Simulation summary

DFT (r2SCAN) predicts that ScPd6Sb2 [C2/m] has a σ_abs/V for a small spherical nanoparticle in water at λ = 400–700 nm of 18 μm²/μm³ and a σ_abs/V for a small spherical nanoparticle in water at λ = 700–1350 nm of 6.2 μm²/μm³.
DFT (r2SCAN) gives Ca2YbRuO6 [P2_1/c] a ρ of 6.00 g cm⁻³.
r2SCAN+rVV10 predicts that K2TlRhCl6 [R-3] has an energy above hull (E_hull) of 42 meV per atom, a crystal binding energy relative to isolated atoms of 3.31 eV per atom, a ρ of 3.59 g cm⁻³ and a formation energy with SOC of -1.509 eV per atom.
DFT (r2SCAN) gives Ti2CrPd9 [P4/mmm] an orbital-resolved DOS at E_F for Ti 3d (eV⁻¹ per Ti atom) of 0.74, an orbital-resolved DOS at E_F for Cr 3d (eV⁻¹ per Cr atom) of 1.44 and an orbital-resolved DOS at E_F for Pd 4d (eV⁻¹ per Pd atom) of 0.38.
r2SCAN shifted to the HSE06 gap predicts that NaLaMgH6 [P3] has an energy at which direct absorption first reaches 1 per micrometre of 4.47 eV, a calculated absorption onset energy minus bandgap of 0.35 eV, an energy at which direct absorption first reaches 10 per micrometre of 4.52 eV, a direct contribution to the absorption coefficient at 589 nm of 0.00 per μm and an ideal solar cell efficiency for a 0.5 μm thick absorber with direct absorption only of 0.0 %.
DFT (r2SCAN) gives La2Pd3Ga4Sn [P-4m2] a worst-axis ρ_0λ of 42.9 ×10⁻¹⁶ Ω m².
r2SCAN+rVV10 gives Hg2BrF3 [C2/m] a calculated bandgap energy of 1.54 eV.
r2SCAN+U gives cobaltomenite (CoSeO3·2H2O) a ratio of bulk to shear moduli (K/G) of 2.06, a compressional wave velocity of 4.99 km/s, a shear-wave speed c_s of 2.71 km/s, an average sound velocity of 3.02 km/s, a T_D of 421 K and a lower limit of lattice thermal conductivity of 1.3 W m-1 K-1.